DFT results

At the DFT (PBEsol) level, Hf on Ti's site in α-Ti (P63/mmc) (remark: this method missed its lab check) shows a ΔE^f (hydrostatic, ΔV/V0 = -1.5%) of 58 meV, a ΔE^f (hydrostatic, ΔV/V0 = +1.5%) of -56 meV, a formation energy shift under -2% in-plane biaxial strain on (001) of 96 meV, a formation energy shift under +2% in-plane biaxial strain on (001) of -92 meV, a change in defect formation energy at -1% strain under uniaxial stress along [100] of 13 meV and a change in defect formation energy at +1% strain under uniaxial stress along [100] of -14 meV.